SrCuBSe3 in No. 4 | HSE06 (remark: without LO-TO splitting) | highest phonon wavenumber at q = 0 (without LO–TO splitting): 748 1/cm